{"compound": "MoWS2Se2", "system": "two-dimensional (2D) nanosheet, in-plane strain: +1.6%, biaxial", "method": "PET-OMAD-S (machine-learned potential)", "lowest zone-center optical phonon frequency (negative if imaginary) [cm-1]": 61.56}
{"compound": "ScAlTa2O8", "space_group": "Imm2", "method": "SevenNet-0 (machine-learned potential)", "mean atomic volume [A^3/atom]": 11}
{"compound": "Ir6GeAs", "space_group": "R-3m, No. 166", "method": "PBEsol", "mean atomic volume [A^3/atom]": 15}
{"compound": "Pb2MgFeO4", "space_group": "Pmmm", "method": "r2SCAN", "net magnetic moment μ [μB per atom]": 0.4}
{"compound": "sodium tetrachlorobismuthate", "system": "two-dimensional (2D) nanosheet", "method": "HSE06", "IP [eV]": 8.2}
{"compound": "IrMn3", "space_group": "P6_3/mmc, No. 194", "system": "+0.8% (10-10) biaxial strain", "method": "PET-OMAD-S (machine-learned potential)", "mean atomic volume [A^3/atom]": 11}
{"compound": "Zr5Al2C3", "space_group": "R-3m", "method": "PBEsol", "c33 [GPa]": 249.7, "c44 [GPa]": 100.8}
{"compound": "Al5GaAs6", "space_group": "Pmm2, No. 25", "system": "under uniaxial strain of +2% in the [010] direction", "method": "PBE0@PBE", "calculated minimum direct energy gap [eV]": 2.554}
{"compound": "MoWSe2Te2", "space_group": "P3m1, No. 156", "method": "rev-vdW-DF2", "ρ [g/cm³]": 8.385, "mean NN distance [Å]": 2.628, "lattice constant a [Å]": 3.418, "lattice constant c [Å]": 27.12, "average Mo-site bond length (6 nearest neighbors) [Å]": 2.602}
{"compound": "CdZnS2", "space_group": "P3m1", "method": "AM05+U", "direction-averaged optical dielectric constant": 5.771, "mean long-wavelength refractive index": 2.402}
{"compound": "thiospinel Ni2CoS4", "system": "-1% (100) biaxial strain", "method": "LDA", "mean atomic volume [A^3/atom]": 14}
{"compound": "MoSSe", "system": "two-dimensional (2D) nanosheet, -0.8% in-plane uniaxial strain perpendicular to the shortest lattice vector", "method": "Stillinger-Weber (force field)", "total energy per atom referenced to zero strain [meV atom⁻¹]": 0.583, "uniaxial stress (tension positive) [N/m]": -0.775}
{"compound": "NbTi3ZrN5", "space_group": "I4mm, No. 107", "system": "+2.4% (001) biaxial strain", "method": "CHGNet 0.3.0 (machine-learned potential)", "total energy per atom referenced to zero strain [meV atom⁻¹]": 11.16, "avg. in-plane stress (+ = tension) [GPa]": 6.967}
{"compound": "Bi3As5", "space_group": "R3m, No. 160", "system": "under 3 GPa", "method": "TPSS", "remark": "doubtful", "density of electronic states g(E) within roughly 0.2 eV on either side of the Fermi level [states/eV per atom]": 0.064}
{"compound": "MnLi6Cl8", "space_group": "Fm-3m, No. 225", "method": "PBE", "mean atomic volume [A^3/atom]": 19}
{"compound": "CdS", "space_group": "P63mc", "system": "on the lattice of CdSe", "lab value": "unstrained CdS (wurtzite, P63mc): band gap = 2.45 eV", "method": "HSE06", "calculated minimum direct energy gap [eV]": 1.944}
{"compound": "Zn4TeSe3", "space_group": "P-43m, No. 215", "method": "PET-OMAD-S (machine-learned potential)", "Hill shear modulus [GPa]": 26.69, "E_VRH [GPa]": 69.46, "c11 [GPa]": 80.38, "c12 [GPa]": 47.28, "c44 [GPa]": 36.76, "ν (Hill average)": 0.301}
{"compound": "SnZrPb2O6", "space_group": "R3m, No. 160", "system": "-1.6% (0001) biaxial strain", "method": "LDA", "lattice constant a [Å]": 5.683, "lattice constant c [Å]": 14.56, "ρ [g/cm³]": 8.812, "mean NN distance [Å]": 2.097, "minimum first-shell distance around Pb [Å]": 2.435, "largest Pb–ligand distance in the first coordination shell [Å]": 2.481}
{"compound": "WSeTe", "system": "two-dimensional (2D) nanosheet", "method": "PBEsol", "remark": "doubtful", "CBM depth below vacuum [eV]": 3.9}
{"compound": "CuCo6Ni5", "space_group": "P3m1", "method": "PBE", "ΔH_f [eV per atom]": 0.0}
{"compound": "tungstic oxide", "space_group": "P4/nmm, No. 129", "method": "PW91", "lowest zone-center optical phonon frequency (negative if imaginary) [cm-1]": -182.0}
{"compound": "perovskite BaZrS3", "space_group": "Pnma", "method": "PBEsol", "remark": "without LO-TO splitting", "top zone-centre optical mode [cm-1]": 363}
{"compound": "SnCSi2O8", "space_group": "Immm", "method": "PBEsol", "mean atomic volume [A^3/atom]": 9}
{"compound": "CdMg", "space_group": "Pm-3m, No. 221", "method": "r2SCAN", "remark": "doubtful", "Fermi-surface average of v_F [10⁵ m/s]": 12.86}
{"compound": "TiHfSr2O6", "space_group": "P4/mmm, No. 123", "system": "under 3 GPa", "method": "SevenNet-l3i5 (machine-learned potential)", "mean atomic volume [A^3/atom]": 13}
{"compound": "Mg4S3Te", "space_group": "Pm, No. 6", "system": "under uniaxial strain of +1.5% in the [010] direction", "method": "SCAN", "CBM effective mass [m0]": 0.26}
{"compound": "ditungsten nitride", "space_group": "P-31m, No. 162", "lab value": "W2N (cubic, Fm-3m): density = 17.7 g/cm³", "method": "PBEsol", "ρ [g/cm³]": 17.43, "mean NN distance [Å]": 2.064, "lattice constant a [Å]": 5.129, "lattice constant c [Å]": 4.789, "average W-site bond length (3 nearest neighbors) [Å]": 2.088}
{"compound": "Ga2InP2As", "space_group": "P3m1, No. 156", "method": "PET-OMat-S (machine-learned potential)", "bulk modulus B [GPa]": 64}
{"compound": "TaVC2", "space_group": "P-6m2", "method": "WC", "remark": "doubtful: it includes the strain energy of another functional's geometry", "ΔH_f [eV per atom]": -0.4}
{"compound": "HfZrTi2O8", "space_group": "P-4m2", "system": "-1.6% biaxial strain in the (110) plane", "method": "PBE", "calculated E_g [eV]": 2.2}
{"compound": "Ti2PbSrO6", "space_group": "I-42m, No. 121", "method": "PBEsol", "remark": "doubtful", "CBM effective mass [m0]": 0.62}
{"compound": "LiAg5F6", "space_group": "P-3m1, No. 164", "system": "(0001) biaxial strain, ε_∥ = -3%, ε_⊥ = 0", "method": "PET-MAD-S 1.6 (machine-learned potential)", "total energy per atom referenced to zero strain [meV atom⁻¹]": 9.656, "avg. in-plane stress (+ = tension) [GPa]": -4.191}